Formula  Symmetry  Method  Result
Ag6Cl5F  C2/m  r2SCAN shifted to the HSE06 gap  calculated absorption onset energy minus bandgap 1.86 eV; direct absorption edge (α = 10 μm⁻¹) 4.23 eV; direct-transition absorption coefficient α(589 nm) 0.00 per μm; ideal solar cell efficiency for a 0.5 μm thick absorber with direct absorption only 1.0 %
BaGeS₃  P2₁/c, no. 14  r2SCAN+rVV10  ⟨q_Bader⟩(Ba) 1.55 e; ⟨q_Bader⟩(Ge) 1.39 e; ⟨q_Bader⟩(S) -0.98 e
Ga₂MgLa  Pnma, no. 62  r2SCAN  ε″ (interband, 3 eV) 13; ε″ (interband, 5 eV) 9.3
AlZn₃La₂Ge₄  P4̄m2, no. 115  r2SCAN  formation energy per atom -0.47 eV atom⁻¹
In₂ZnPt₂RhZr₃  Amm2, no. 38  r2SCAN  real permittivity ε′ at 633 nm 12; imaginary part of the dielectric constant at a wavelength of 633 nm 24
NiIrZn2  Fm-3m  r2SCAN  volume per atom 12.7 Å3/atom
Cr₃VP₆O₂₄  P1, no. 1  r2SCAN+U  density-of-states mass of conduction electrons 5.3 m0; effective density of states for electrons at T = 300 K 3.1e+20 cm^-3; separation between the lowest conduction band and the next one of the same spin 0.02 eV; exchange splitting between the conduction band minima of the two spin channels 1.44 eV; hole effective mass 5.8 m0; m*_DOS,h 3.9 m0
SnPdSc₄O  Cmcm, no. 63  r2SCAN  electric field gradient (EFG) Vzz at tin nuclei -4.53 ×10²¹ V/m²; asymmetry parameter of the electric field gradient at Sn 0.17; electric field gradient (EFG) Vzz at oxygen nuclei 2.00 ×10²¹ V/m²; asymmetry parameter of the electric field gradient at O 0.14; O quadrupolar coupling constant CQ (absolute value) 1.24 MHz; highest zero-field quadrupole resonance frequency of the O nuclei 0.370 MHz